DFT results

BEEF-vdW on rev-vdW-DF2 geometries run on pristine (001) facet of monoclinic-phase ZrO2, ordered monolayer of the thiol C10H5F17S (R-SH → RS* + H*, R = 1H,1H,2H,2H-perfluorodecyl, H* on a surface anion), 1-molecule cell, 1.86 molecules/nm² (remark: not checked against measurements; the surface may rebuild to a lower form) finished: ΔE_rxn per molecule (vs uncoated surface + gas, negative if favourable) = -1.88 eV
r2SCAN with half a core hole run on amorphous In-Zn mixed oxide with a molar In-to-Zn ratio of 2:1, O atom (neighbours Zn at 2.08 Å (which has 5 O), In at 2.11 Å (6 O), In at 2.11 Å (5 O), In at 2.50 Å (6 O)), quenched structure 5, no defects, broadening of 1 eV, energy axis shifted so the ZnO peak matches experiment (remark: not checked against measurements; a learned potential made the glass) finished: O K-edge XAS peak cross-section (1st of 3 peaks) = 1.27 Mb, σ_abs at O K-edge peak 2 of 3 = 1.07 Mb, absolute height of the 3rd of 3 oxygen K-edge absorption peaks = 0.75 Mb
HSE06 run on β-Ga2O3 (C2/m), K_Ga, 6-coordinate Ga site, mean Ga–O bond length 2.00 Å, spin-only moments 1 μB (charge -1) and 0 μB (charge -2) (remark: one charge is never the lowest (negative U); the carrier changes its orbital on the way; the host also self-traps holes; from an extrapolated curve; such barriers missed their lab check, and real ones can be far lower) finished: height of the crossing point above the initial-state minimum in the configuration coordinate diagram, hole capture at q = -2 = 0.08 eV
r²SCAN run on amorphous In2O3, In atom (with a share of the trapped electrons; neighbours O at 2.12, 2.14, 2.22 and 2.25 Å; nearest metal In at 3.16 Å; 2.46 Å from the defect) at interstitial H (charge -1; as a hydroxyl; nearest metals In at 2.5 Å, In at 2.7 Å, In at 2.8 Å, In at 2.9 Å and In at 2.9 Å) (remark: a learned potential made the glass; it may ionize in a larger cell; metals trap two of the electrons, and in HSE06 such forms are almost never as stable as charge +1; includes a lasting rearrangement of the glass) finished: increase in s-electron count within the atomic sphere relative to the same atom without the defect = 0.07
ωB97X-D3(BJ) run on addition WOF4(g) + BCl3(g) → W(BCl2O)ClF4(g) finished: Hirshfeld partial charge on the W atom of the first reactant = 1.01 e, reacting B-Cl bond distance in reactant 2 = 1.74 Å, Mayer bond order in reactant 2 of the B–Cl bond involved in the reaction = 1.33, Hirshfeld charge of the boron atom in the second reactant = 0.16 e
transition-state theory on r2SCAN+rVV10 run on SnO2 glass, reaction Sn-O + H2O → Sn-OH + H-O of one molecule with one Sn-O bond, attack at the Sn of one SnO5 unit, 1.97 Å bond picked for low final-state energy, leaving O shared by 2 Sn with a bridging angle of 142° (remark: not checked against measurements; a learned potential made the glass; other bonds change too; the attacked bond doesn't fully break; no tunnelling or back reaction) finished: lg A at 25 °C (prefactor A in s⁻¹, incl. ZPVE contribution) = 14.1, lg A at 400 °C (prefactor A in s⁻¹, incl. ZPVE contribution) = 13.4, lg A at 900 °C (prefactor A in s⁻¹, incl. ZPVE contribution) = 13.2
rev-vdW-DF2 run on step TiF4* + SiH3* → TiF3* + SiH3F* on the Si/Ti-terminated (131) facet of C54-TiSi2 (axes a < b < c) (remark: this method missed its lab check) finished: activation barrier with respect to the separately adsorbed reactants = 1.11 eV
r²SCAN run on NiAl (Pm-3m), stretched along [100] with all other stress components relaxed to a constant 2 GPa hydrostatic tension, stress and strain in excess of their hydrostatic values (remark: past the first instability in r2SCAN) finished: volume strain εV in tension at ε = 55% = 22.3 %, volume strain εV in tension at ε = 57.5% = 24.1 %, volume strain εV in tension at ε = 60% = 25.8 %, volume strain εV in tension at ε = 62.5% = 27.6 %, volume strain εV in tension at ε = 65% = 29.3 %, volume strain εV in tension at ε = 67.5% = 31.1 %
rev-vdW-DF2 run on reaction TiCpCl3* → TiCpCl2* + Cl* on Al-terminated Al3Ti(110) precovered with 2.9 CH3CH(CH2)CH3 per nm², 1.4 nm² of surface per periodic cell (remark: this method missed its lab check on clean surfaces' barriers; the layer rearranges into a higher form than its reference, and a lower one may exist; the search may have missed a lower arrangement of the layer; any barrier to entering the layer is left out) finished: TS energy vs. gas-phase reactant = -0.42 eV
HSE06 ΔSCF on r2SCAN+rVV10 geometries run on partially F-terminated AlN(0001) (three F to every four top Al atoms), Cl atom (bonded to Ti; one of 2 alike) of intact adsorbed TiCl4, surface coverage 1.00 nm⁻² (remark: its lab check passed, but had no case like this; the slab has an unscreened polarization field; the slab's own field lowers the top's lines by roughly 0.55 eV against the substrate's; a bond of the surface opens) finished: EB(Cl 2p3/2) (adsorbate-free surface E_vac = 0, calibrated to one experimental line) = 205.12 eV
TASK run on a Si vacancy near the interface of SiO2 on 4H-SiC(11-20), 6.8 Å into the 4H-SiC from interface 1, at a site bonded to 4 C (remark: one site in one model; the defect moves or rebonds away from this site; the same calculation in HSE06 missed its lab check) finished: ε(+2/+1) − E_VBM, 4H-SiC = 0.96 eV, ε(+1/0) − E_VBM, 4H-SiC = 1.97 eV, ε(0/-1) − E_VBM, 4H-SiC = 0.83 eV
ωB97X-D3(BJ) (ωB97X-V for some structures) run on the product complex of the gas-phase protolysis RuHF4 + H2 → RuH2F3 + HF, quartet finished: ΔS(298 K, 1 bar) relative to separated reactants = -96.5 J/(mol K)
r2SCAN+rVV10 run on silicon-rich amorphous SiN:H network in which H makes up 13% of the atoms (Si52N56H16 cell), reaction Si-N + HCl → Si-Cl + H-N of one molecule with one Si-N bond, reactant complex, 1.75 Å bond chosen as representative, attacked site SiH_1N_3, leaving N bound to 3 Si at 108° and 133° to the reacting bond (remark: the glass is a bond-switching model) finished: Bader effective charge of the Si being attacked = 3.00 e, leaving N Bader charge = -2.30 e, Bader charge of the chlorine from the molecule = -0.32 e, QTAIM charge of the transferred H atom = 0.30 e
r2SCAN+rVV10 run on initially bare hexagonal La2O3(0001), after adsorbing 3.3 HCl per nm², 1.20 nm² cell (remark: a rebuilt layer, which a real surface needn't reach) finished: VBM of the upper half of the slab vs. vacuum = -6.33 eV, lowest empty level of the top half of the slab, measured from vacuum = -2.23 eV
r2SCAN+rVV10//rev-vdW-DF2 run on the reaction RuCp2* → Ru(Cp)* + (Cp)* on Al-terminated RuAl(100) precovered with 22.3 Ru per nm², 1.61 nm² cell (remark: the same calculation in rev-vdW-DF2 missed its lab check on clean surfaces' barriers; may include the slab's own magnetism; the program warned about an electronic state; the search may have missed a lower arrangement of the layer) finished: TS energy vs. gas-phase reactant = -5.73 eV
HSE06 on r2SCAN geometries run on amorphous In-Ga-Zn oxide (In:Ga:Zn = 4:1:1), In atom (bonded to 5 O; 3.97 Å from the defect) at an O vacancy (charge 0; the missing O was bonded to 3 In and 2 Zn; nearest metals In at 1.5 Å, In at 2.3 Å, In at 2.4 Å, Zn at 2.4 Å and Zn at 2.5 Å) (remark: such values missed their lab check, which had only other elements; a learned potential made the glass) finished: QCC C_Q for In-115 = -167 MHz
ωB97M-V//ωB97X-D3(BJ) run on gaseous Co(NH2)(cod), name: amido(1,5-cyclooctadiene)cobalt (remark: not checked against measurements) finished: first vertical ionization energy = 6.65 eV, first adiabatic ionization energy = 5.92 eV
ωB97M-V//ωB97X-D3(BJ) run on reaction of Ga(CH3)3 with CH3SH to form Ga(CH3S)(CH3)2 and CH4 in the gas phase (remark: this method missed its lab check on activation energies) finished: enthalpy barrier at 298 K with respect to the free reactants on the singlet potential energy surface = 45.7 kJ/mol
HISS run on InGaZnO4 (P2/m), (V_In + Al_Zn) complex, ordered cation arrangement, at the In site with 6 O nearest neighbours, mean distance 2.19 Å, net magnetization 1 μB in charge state +1 and 2 μB in charge state 0, metastable structure in charge state +1 (remark: the same atoms are lower as another defect; may be a broken-symmetry spin state; one charge is never the lowest (negative U); the spin is unsure) finished: generalised configuration coordinate offset ΔQ between the +1 and 0 charge states = 3.59 amu^½ Å, maximum ionic displacement between the +1 and 0 charge states = 0.24 Å
r²SCAN run on amorphous Ga-Zn mixed oxide with a molar Ga-to-Zn ratio of 1:2, O atom (bonded to 1 Ga and 3 Zn; 3.61 Å from the defect) at interstitial H (charge -1; as a hydroxyl; nearest metals Zn at 2.4 Å, Ga at 2.6 Å, Zn at 2.6 Å, Ga at 2.6 Å and Zn at 3.0 Å) (remark: such values missed their lab check; a learned potential made the glass; metals trap two of the electrons, and in HSE06 such forms are almost never as stable as charge +1) finished: ¹⁷O NMR quadrupolar coupling parameter C_Q = -3.45 MHz, electric field gradient asymmetry parameter = 0.08
HSE06 on r2SCAN geometries run on 3C-SiC (space group F-43m) with 1.56% of the C atoms replaced by Se (7.6×10²⁰ cm⁻³), neutral dopants in a periodic supercell, undoped r2SCAN lattice parameters, without SOC (remark: not checked against measurements) finished: EF − E_CBM of the pure host at equal electron concentration with a homogeneous compensating background charge = 0.668 eV
LAK on r2SCAN geometries run on amorphous Ga-Zn mixed oxide with a molar Ga-to-Zn ratio of 5:1, O atom (neighbours Ga at 1.91 Å (which has 4 O), Zn at 2.03 Å (4 O), Ga at 2.13 Å (5 O), Ga at 2.21 Å (5 O); 3.1 Å from the defect) at an O vacancy (charge +2; the missing O was bonded to 2 Ga and 1 Zn; nearest metals Zn at 2.2 Å, Ga at 2.4 Å, Ga at 2.9 Å, Zn at 3.3 Å and Ga at 3.3 Å) (remark: such values missed their lab check; a learned potential made the glass; includes a lasting rearrangement of the glass; the sign means little, as η is near 1) finished: ¹⁷O NMR quadrupolar coupling parameter C_Q = 2.60 MHz, electric field gradient asymmetry parameter = 0.85
HSE06 on r2SCAN geometries run on amorphous Ga-Zn oxide (Ga:Zn = 1:1), Ga atom (neighbours O at 1.95, 1.96, 1.98 and 2.12 Å; H at 1.55 Å; nearest metal Ga at 2.82 Å; 1.55 Å from the defect) at interstitial H (charge -1; as H on metal; nearest metals Ga at 1.5 Å, Zn at 2.1 Å, Ga at 2.7 Å, Zn at 2.9 Å and Ga at 3.1 Å) (remark: such values missed their lab check; a learned potential made the glass; usually not the lowest form at this charge; includes a lasting rearrangement of the glass) finished: ⁷¹Ga NMR quadrupolar coupling parameter C_Q = -37.0 MHz, electric field gradient asymmetry parameter = 0.18
PBEsol on r2SCAN+rVV10 geometries run on wurtzite-type Zn0.67Mg0.33O(0001) capacitor with Al-terminated CoAl(001) electrodes at zero bias, thickness 8 cation planes, zigzag-chain ordered alloy (minority cation), CsCl-type CoAl electrodes strained to the film's lattice, monodomain (remark: not checked against measurements; an interface reacted; sensitive to the k-mesh; carriers spilled into the film in r2SCAN+rVV10, so barriers and fields reflect a pinned band edge, not the interface) finished: out-of-plane electric field in the film (negative when opposite to the polarization) = -1.2 MV/cm
r²SCAN run on an As vacancy with added N near the interface of Al2O3 on As-terminated GaAs(001), 0.7 Å into the GaAs from interface 1, the upper As-terminated (001) face of GaAs against Al2O3 (remark: one site in one model; shallow levels aren't counted) finished: stable charge from the valence band maximum to the conduction band minimum of GaAs = 0.00 e
ωB97M-V/C-PCM//B3LYP-D4 run on aqueous cleavage of the Si-Si bond of SiF-Si at a corner of a ten-atom cage cut from silicon and capped with H, as on a (111) face (a cluster model of silicon) by F⁻ with NH4⁺, associative route in 1 M pre-associated etchant with 3 extra explicit solvent waters (remark: this method missed its lab check; B3LYP-D4 and ωB97M-V disagree, so the saddle may be misplaced) finished: Gibbs free energy of activation ΔG‡ at 25 °C for the greatest climb from the reactants or any previously reached minimum = 76.7 kJ/mol, lg(k/s⁻¹) per bond from Eyring theory at 25 °C and c(preassociated etchant) = 1 mol/L = -0.6
RPBE run on a Ge dangling bond (backed by two Si and one Ge) near the interface of SiO2 on relaxed Si0.75Ge0.25(001), 1.4 Å into the Si0.75Ge0.25 from interface 1, total charge 0, reaction: Ge• + H2O → Ge-OH + H (remark: one path at one site in one model; the released atom ends up bonded, not free; more than one step, with one saddle converged; not checked against measurements) finished: transition-state energy relative to the isolated neutral dangling bond and gas-phase H2O = 2.29 eV
HSE06 on r2SCAN+rVV10 geometries run on AlN with dual cation substitution by Mg (16.7%) and Ti (16.7%) in the layered-hexagonal (h-BN-type) phase, layers held planar, epitaxially strained to the (0001) plane of the wurtzite phase at -1% biaxial strain, single Al32Mg8Ti8N48 SQS (remark: not checked against measurements) finished: valence band maximum relative to that of the wurtzite film, aligned at the anions = 0.82 eV, conduction-band edge referenced to that of the wurtzite film, with anion-site alignment = -0.41 eV
PBEsol on r2SCAN geometries run on extra silver atom in amorphous SiO2 with an OH content of one group per six Si atoms, midgap Fermi level (remark: not checked against measurements; the glass is a bond-switching model) finished: equilibrium charge state = 1 e
scalar-relativistic r2SCAN run on isolated La⁰–Re⁰ atom pair, spin treatment: unrestricted, state: lowest found finished: expectation value of the total spin-squared operator S² at r = 1.5 Å = 0.00, expectation value of the total spin-squared operator S² at r = 1.6 Å = 0.00, expectation value of the total spin-squared operator S² at r = 1.8 Å = 2.01, expectation value of the total spin-squared operator S² at r = 2 Å = 2.03, expectation value of the total spin-squared operator S² at r = 2.2 Å = 2.16
transition-state theory on r2SCAN+rVV10 run on amorphous SiO2 with 1.4 free OH per nm², ligand transfer O* + TaF5 → O-TaF4* + F*, which hands F to a top Si atom (originally bonded to 4 O), 1.45 nm² cell (remark: not checked against measurements; a higher saddle may lie on the way; a lower path may exist; one patch of a glass that a learned potential made; the barrier may be largely the molecule's release from another site; the site is in a strained three-membered ring; the surface is metastable, as it has a lower form) finished: log10 of the rate per empty site in s⁻¹ for gas-phase reactant at 1 Torr crossing the barrier at 350 °C = 1.1, log10 of the surface reaction rate constant in s⁻¹ at 150 °C, from the adsorbed state = -1.3, log10 of the surface reaction rate constant in s⁻¹ at 250 °C, from the adsorbed state = 1.2, log10 of the surface reaction rate constant in s⁻¹ at 350 °C, from the adsorbed state = 2.8
r²SCAN run on non-crystalline In–Ga–Zn oxide with [In]:[Ga]:[Zn] = 2:1:2, Zn atom (neighbours O at 1.97, 1.98, 2.09 and 2.39 Å; H at 1.70 Å; nearest metal In at 3.07 Å; 1.7 Å from the defect) at interstitial H (charge -1; as H on metal; nearest metals Zn at 1.7 Å, Zn at 1.8 Å, In at 3.0 Å, Ga at 3.0 Å and In at 3.2 Å) (remark: such values missed their lab check; a learned potential made the glass; usually not the lowest form at this charge) finished: QCC C_Q for Zn-67 = 25.5 MHz, electric field gradient asymmetry parameter = 0.66